Tin on a lattice site adjacent to zinc on a lattice site in diamond cubic Si (Fd-3m) (N↑ − N↓ equivalent to 1 μB at q = -1 and 0 μB at q = -2) was studied in hybrid DFT (HSE06), where its mass-weighted atomic displacement between the relaxed -1 and -2 charge states equals 1.51 amu^½ Å and its max. atomic displacement, -1/-2 equals 0.07 Å.

Within DFT (r2SCAN), polar Pca2₁ Hf₀.₅Zr₀.₅O₂ with cation-site fractions of 12.5% Y and 6.25% Mo (σ = 0, Hf₁₃Zr₁₃Y₄Mo₂O₆₄ SQS (one configuration), monodomain, direction 1 = longest axis, direction 3 = +P defined from the fluorite structure) (remark: not checked against measurements) is found to have an elastic constant C11 of 277 GPa, an elastic constant C22 of 353 GPa, an elastic constant C33 of 353 GPa, an elastic constant C23 of 114 GPa, an elastic constant C13 of 79 GPa and an elastic constant C12 of 106 GPa.

Within r²SCAN+rVV10, the reaction Si-CH3 + H2S → Si-SH + CH4 of one molecule with one Si-CH3 bond in a-SiC:H with 42 at.% H (modeled as Si₄₀C₄₄H₆₀) (one representative site: d(Si–C) = 1.88 Å, attacked Si neighbors 4 C, leaving C neighbors 3 H + 1 Si, ∠Si–C–X = 106°, 108°, 120° from this bond) (remark: the glass is a bond-switching model) is found to have a ZPE correction to the energy of the reactant complex (relative to the isolated molecule and pristine glass) of 0.11 eV, a ZPE correction to the TS energy (relative to the gas-phase molecule and the empty glass) of 0.09 eV and a zero-point energy correction to the energy of reaction (from the gas-phase molecule and the empty glass, with the by-product released as free gas) of 0.06 eV.

A Ga atom (with a share of the trapped electrons; neighbours O at 1.87, 1.93, 1.98 and 2.24 Å; nearest metal In at 2.58 Å; 1.64 Å from the defect) at an O vacancy (charge 0; the missing O was bonded to 1 In, 2 Ga and 1 Zn; nearest metals In at 1.6 Å, Ga at 1.6 Å, Ga at 2.7 Å, Zn at 3.1 Å and Ga at 3.2 Å) in amorphous In-Ga-Zn oxide (In:Ga:Zn = 3:2:1) was studied in DFT (r2SCAN) (remark: a learned potential made the glass; the structure isn't a minimum in HSE06), where its Δn_s in the atomic sphere relative to the same atom without the defect equals 0.10.

the aqueous ligand-exchange step [WO₂(C₆H₄O₂)(OH)(H₂O)]⁻ + C₆H₆O₂ = [WO(C₆H₄O₂)₂(OH)]⁻ + 2 H₂O (ligand, in any protonation state: catecholate) was studied in PBE0-D3(BJ)/SMD//B3LYP-D4 with no outer waters (remark: not checked against measurements, and ωB97M-V/SMD's mean absolute error on binding constants is 9.3 log units), where its log K at 25 °C equals 2.3.

Within rev-vdW-DF2, a 2% biaxially compression-strained free-standing 2H-WS₂ monolayer carrying a single Ti adatom (remark: the same atoms are lower as another defect; not checked against measurements) is found to have a binding energy of the free neutral atom to the sheet (positive if bound) of 2.19 eV.

Within PBEsol (partly with r²SCAN force constants) + T-matrix and Boltzmann transport, nitrogen on the antimony site in zinc-blende GaSb (F-43m) (neutral, defect concentration 1 × 10²⁰ cm⁻³) (remark: the same calculation in r2SCAN missed its lab check; the host's gap nearly or wholly closes in this functional; sensitive to a small gap between the defect's levels) is found to have a lattice thermal conductivity (T = 300 K, boundary mean free path Λ_b = 20 nm) of 2.97 W m-1 K-1, a lattice thermal conductivity (T = 300 K, boundary mean free path Λ_b = 100 nm) of 5.87 W m-1 K-1 and a lattice thermal conductivity (T = 300 K, boundary mean free path Λ_b = 1000 nm) of 11.8 W m-1 K-1.

Within r²SCAN+rVV10, the reaction AsH3(g) → AsH2* + H* (dissociative adsorption; AsH2 goes to the In atom and H to the P atom) at two bonded surface atoms (bare In and bare P) on clean InP(111)A-(2×2) surface (1.80 nm² slab cell) is found to have a difference in zero-point energy between the transition state and the adsorbed state of -0.09 eV, a ΔZPE of the transition state relative to the separated reactants of -0.05 eV, a ZPE correction to the adsorption energy of the unreacted adsorbed state of 0.04 eV and a zero-point vibrational contribution to the energy of reaction, with the separated reactants as the zero of energy and the product as the final state of 0.04 eV.

The reaction In-O + H2 → In-H + H-O of one molecule with one In-O bond in amorphous-phase In₂O₃ (local geometry of one site picked for a low-energy final state: 2.05 Å bond from the attacked In (5 O ligands) to the leaving O (bound to 3 In, angles to the bond 100° and 141°)) was studied in transition-state theory on r²SCAN+rVV10 (remark: not checked against measurements; a learned potential made the glass; the search is unsure in glasses with a metal; reducing the cations instead may be far more favourable; the attacked bond doesn't fully break; no tunnelling or back reaction), where its log10 of the rate constant in s⁻¹ from the pre-reaction complex at 400 °C equals 11.9, its lg r at 400 °C (reaction frequency r per bond in s⁻¹, gas uptake equilibrated at 1 bar) equals -0.6, its log10 of the rate constant in s⁻¹ from the pre-reaction complex at 900 °C equals 12.3 and its lg r at 900 °C (reaction frequency r per bond in s⁻¹, gas uptake equilibrated at 1 bar) equals 2.6.

Within binary-encounter-Bethe (BEB) theory on G0W0 levels//ωB97X-D3(BJ), gaseous Ru(PhEt) (name: (ethylbenzene)ruthenium) (remark: not checked against measurements) is found to have an ionization rate constant K_iz for Maxwellian electrons at T_e = 2 eV of 3.4e-15 m³/s, an ionization rate constant K_iz for Maxwellian electrons at T_e = 3 eV of 1.5e-14 m³/s, an ionization rate constant K_iz for Maxwellian electrons at T_e = 5 eV of 6.6e-14 m³/s and an ionization rate constant K_iz for Maxwellian electrons at T_e = 10 eV of 2.6e-13 m³/s.

Within DFT (r2SCAN), an extra V atom in amorphous Cu50Zr50 (relaxed from the largest voids, mean over sites) (remark: not checked against measurements; a learned potential made the glass) is found to have a solution energy referenced to bulk V of 0.74 eV and a solution energy at the saddle point of the lowest-barrier hop, relative to bulk V of 1.42 eV.

Within DFT (r2SCAN), TaAl3 (I4/mmm) (D022 structure, in tension along [111], other stresses relaxed) (remark: past the first instability in r2SCAN) is found to have a minimum Ta–Al distance at maximum stress among atoms that are neighbors in the unstrained crystal of 2.66 Å, a longest Ta-Al distance at maximum stress among pairs that are neighbours in the undeformed lattice of 3.43 Å, a shortest Al–Al bond length at peak stress among bonds present in the unstrained crystal of 2.59 Å and a length of the longest original Al–Al bond at the stress maximum of 3.40 Å.

the reaction Ru(CH2CHCHCH2)(PhEt)* → Ru(cyclo[C(CHCH3)CHCHCHCHCH])(CH2CHCHCH2)* + H* on Ru(10-11) (PhEt: ethylbenzene) was studied in RPBE//rev-vdW-DF2, where its energy of the activated complex relative to the reactant in the gas phase equals -1.08 eV.

gaseous BiBr (name: bismuth monobromide) was studied in binary-encounter-Bethe (BEB) theory on G0W0 levels//ωB97X-D3(BJ) (remark: not checked against measurements), where its electron energy at the ionization cross section maximum equals 51 eV.

Within r²SCAN on r²SCAN+rVV10 geometries, the reaction Ca-O + H2 → Ca-H + H-O of one molecule with one Ca-O bond in amorphous-phase CaMgSi₂O₆ (one 2.36-Å bond chosen as typical, the Ca under attack bonded to 6 O, the departing O to 1 Si, 1 Mg and 1 Ca at 104° and 129° to that bond) (remark: barely checked against measurements; a learned potential made the glass; probably about 0.2 eV too low, to judge by coupled cluster on molecules; the search is unsure in glasses with a metal; the attacked bond doesn't fully break) is found to have a barrier height ΔE‡ relative to the infinitely separated molecule and glass of 2.67 eV and a barrier to reaction from the molecule's energetically most favourable state beside the bond of 2.58 eV.

Within ωB97X-D3(BJ), the gas-phase oxidative insertion of Ir(Me-amd)(CO) into HI to form IrH(Me-amd)I(CO) (Me-amd: N,N'-dimethylacetamidinate) is found to have a Hirshfeld charge of the iridium atom in the product of 0.20 e.

One N2 molecule in amorphous InGaZnO4 (at one cell's bottleneck, centred 1.25 Å from the nearest atom of the undisturbed glass, closest contact N to O 2.21 Å, at the transition state) was studied in r²SCAN+rVV10 (remark: a learned potential made the glass; bonds of the glass change; what the saddle joins is unconfirmed; the barrier is only a lower bound for its path; a lower path may be missing), where its highest harmonic vibrational wavenumber of the guest in the rigid glass equals 2370 1/cm, its 2nd highest harmonic frequency from the guest-only partial Hessian equals 380 1/cm, its 3rd highest harmonic frequency of the guest (host atoms fixed) equals 320 1/cm, its ω_harm of the guest (4th highest mode, fixed host) equals 190 1/cm and its ω_harm of the guest (5th highest mode, fixed host) equals 110 1/cm.

A Mn atom (in HMnS; bonded to S, and to 2 O of the surface) of the adsorbed product of the step O-Mn(EtCp)* + H2S → O-Mn(SH)* + EtCpH (earlier: Mn(EtCp)2 binds at O-H and loses EtCp as EtCpH) on α-cristobalite SiO₂(101) surface with 4.9 single silanol groups per nm² (coverage 0.61 × 10¹⁴ cm⁻²) was studied in HSE06 ΔSCF on r²SCAN+rVV10 geometries (remark: not checked against measurements; the product may have lower forms; less sure, as electrons probably drifted into a level that the hole pulls down; about the mean of a spin-split line; less sure for a transition metal in a compound), where its core-level Mn 2p3/2 binding-energy shift (relative to Mn bonded to 8 C in gaseous Mn(MeCp)(CO)3) equals 1.21 eV.

the reaction Ni(Me-amd)2* → Ni(Me-amd)* + Me-amd* on Al/Ni-terminated NiAl(110) precovered with 4.9 CN per nm² (1.64 nm² cell, Me-amd: N,N'-dimethylacetamidinate) was studied in rev-vdW-DF2 (remark: this method puts whole depositions too far uphill), where its reaction energy E_rxn, non-interacting separate adsorbates equals -1.03 eV.

Within hybrid DFT (HSE06), strontium on the gallium site in wurtzite GaN (P6₃mc) (charge 0, spin 1/2, about Cs symmetry, nucleus: N with 4 Ga at 1.92 to 1.96 Å, 2.82 Å from the atom with the most spin, mean of 2 alike) is found to have a site-projected net spin of p character (PAW sphere) of 0.038 electrons.

Within DFT (r2SCAN), ruthenium on the rhodium site in rhodium silicide RhSi (Pnma) (remark: not checked against measurements) is found to have a heat of solution of ruthenium (references: bulk Ru and bulk Rh) of 0.51 eV.

Silicon on the gallium site adjacent to a gallium vacancy in cubic GaAs (charge -1, spin 1/2, about C1 symmetry, nucleus: As with 4 Ga at 2.45 to 2.48 Å, 4.08 Å from the atom with the most spin) was studied in r²SCAN on HSE06 geometries, where its spin-up minus spin-down electron count in the atom's Voronoi cell equals 0.042 electrons.

Within TASK, N on O's site near the interface of amorphous SiO₂ on amorphous InGaZnO₄ (model 2) (1.5 Å from interface 1 on the amorphous InGaZnO₄ side) (remark: one site in one model; a metastable level in HSE06; the glass itself may hold the carrier; the defect moves or rebonds away from this site; an unsure charge correction; the same calculation in HSE06 missed its lab check) is found to have an E(+4/+3) − E_V, with E_V of amorphous InGaZnO₄ of 1.87 eV.

The reaction Zr-O + NH3 → Zr-NH2 + H-O of one molecule with one Zr-O bond in amorphous Zr2Al2O7 (at one 2.03 Å bond picked for a low transition state and for a low product, with the attacked Zr bonded to 7 O, and the leaving O to 1 Al and 2 Zr at angles of 104° and 129° to the bond, before the molecule comes) was studied in r²SCAN+rVV10 (remark: a learned potential made the glass), where its QTAIM charge of the attacked Zr center equals 2.66 e and its net atomic charge of the leaving O from Bader analysis equals -1.46 e.

A surface O atom (bonded to H and 3 Zn; level with the adsorbate-free surface's top heavy atom) beside reacted acetic acid (split into C2H3O2 (on Zn) and H (on O)) on clean wurtzite ZnO(10-10) (coverage 0.75 × 10¹⁴ cm⁻²) was studied in r²SCAN on r²SCAN+rVV10 geometries (remark: other products may be lower), where its atoms-in-molecules (AIM) charge on O in the ground state equals -1.30 e and its Bader charge on core-ionised O, counting the hole's positive charge equals -0.84 e.

non-polar orthorhombic (Pbcn) HfO2 with N on 3.12% of the anion sites and compensating vacancies on 1.56% of the O sites (clamped to the polar phase's (001) plane at -2% biaxial strain, in its own lowest orientation, Hf32O61N2 cell) was studied in DFT (r2SCAN) (remark: not checked against measurements), where its shortest axis of the pseudocubic unit cell equals 4.931 Å, its intermediate pseudocubic lattice parameter equals 5.138 Å and its longest edge of the pseudocubic cell equals 5.751 Å.

vacancy-compensated Mg-doped Hf₀.₇₅Zr₀.₂₅O₂ (monoclinic, P21/c) with 6.25% Mg on cation sites and 3.12% vacancies on O sites (fully relaxed, single Hf₂₃Zr₇Mg₂O₆₂ SQS) was studied in r²SCAN+rVV10, where its ρ equals 8.739 g/cm^3 and its effective infrared-active mode frequency equals 347 1/cm.

Within DFT (r2SCAN), aluminum on the boron site adjacent to nitrogen on the boron site in h-BN (at the measured lattice, charge 0, atom: Al with 4 N at 1.75 to 2.08 Å, part of the defect) is found to have a QTAIM atomic charge of Al in the ground state of 2.40 e.

Within DFT (r2SCAN), an H atom (neighbours Zn at 1.58 Å (which has 3 O), Ga at 1.79 Å (4 O); nearest O at 2.34 and 2.59 Å) at an O vacancy holding one H (charge 0; as H on metal; the missing O was bonded to 1 Ga and 3 Zn; nearest metals Zn at 1.8 Å, Ga at 1.9 Å, Zn at 1.9 Å, Zn at 2.0 Å and Zn at 3.7 Å) in non-crystalline Ga-Zn oxide of metal composition Ga:Zn = 1:1 (remark: a learned potential made the glass; it may ionize in a larger cell; this form is never the stable one in HSE06) is found to have a s-projected atomic spin population (PAW sphere) of 0.024 electrons.

NH₃* → NH₂* + H* on Mo(110) precovered with 3.6 PF₃/nm² (simulation cell of 1.12 nm² in the surface plane) was studied in rev-vdW-DF2, where its N–H distance in the transition state, breaking bond equals 1.35 Å, its ν‡ (magnitude of the imaginary frequency, fixed slab) equals 1287 1/cm, its Q_ads^TS (Bader, net) equals -0.23 e and its zero-point energy correction to the forward activation energy equals -0.19 eV.

Al on Hf's site next to F on O's site in HfO2 (Pca21) (charge +1, spin 1/2, on the O site with 3 Hf at a mean 2.10 Å, about C1 symmetry, nucleus: Hf with 7 O at 2.01 to 2.55 Å, 2.55 Å from the atom with the most spin) was studied in PBEsol on HSE06 geometries (remark: a lower, rearranged state exists; the electron may be partly the host's own; the isotropic part lacks core polarization), where its isotropic hyperfine coupling constant of ¹⁷⁷Hf equals -4.47 MHz and its axial part (A∥ − A_iso)/2 of the ¹⁷⁷Hf hyperfine tensor equals 0.83 MHz.

Within optB88-vdW//rev-vdW-DF2, the reaction HfCl₄* + SiCl₃* → HfCl₃* + SiCl₄* on HfSi(210) with Si termination (axis convention b < c < a) (remark: this method puts whole depositions too far uphill) is found to have a reaction energy E_rxn, non-interacting separate adsorbates of 2.30 eV.